First-principles data

r2SCAN on r2SCAN+rVV10 geometries gives a surface Ru atom (bonded to 6 Al and 4 Ru, and to S of the adsorbate; 0.2 Å above the adsorbate-free surface's top heavy atom) beside reacted SF6 (split into F3S (on Ru), 2 × F (on Al and Ru) and F (on Al)) on RuAl(110) (clean surface) (areal coverage of 1.00 per square nanometer) (remark: other products may be lower) a Bader charge on Ru in the ground state of -1.58 e and a QTAIM charge of Ru in the presence of the core hole, including the hole's charge of -1.55 e.
r2SCAN on r2SCAN+rVV10 geometries predicts that a surface Ru atom (bonded to 9 Ru, and to O of the adsorbate; 1.2 Å below the adsorbate-free surface's top heavy atom; one of 3 alike) beside reacted MeSO3H (split into CH3O3S (on Ru) and H (on O)) on O(2×2)/Ru(0001) surface with hcp-site O at 1/4 ML coverage (areal coverage of 0.99 per square nanometer) (remark: other products may be lower) has a Bader charge on Ru in the ground state of 0.15 e, a QTAIM charge of Ru in the presence of the core hole, including the hole's charge of -0.15 e and an initial-state ΔBE(Ru 3d5/2) range across like atoms (max − min) of 0.18 eV.